With DFT (r2SCAN), we obtain for thortveitite-type In2Si2O7 (at 600 K) a median heat-carrier MFP of 25 nm, a median speed of heat-carrying phonons of 3.4 km s⁻¹ and a median phonon lifetime (heat-carrying modes) of 5.9 ps.